Calculated properties

Calculations on Sc(C2H6O7P2)(H2O)5⁺ (aq) (capped trigonal prismatic, singlet, ligand bound by 2 phosphoryl O, protonated at alcohol O and phosphoryl O ×2; ligand, in any protonation state: 1-hydroxyethane-1,1-diphosphonate) with ωB97M-V/SMD//B3LYP-D4 with no outer waters yield a lowest Wiberg bond order from Sc to the ligand's phosphoryl O of 0.46, a highest Wiberg bond order from Sc to the ligand's phosphoryl O of 0.55, a smallest Wiberg bond order among the Sc–OH2 bonds of 0.30 and a largest Wiberg index between scandium and any aqua ligand of 0.33.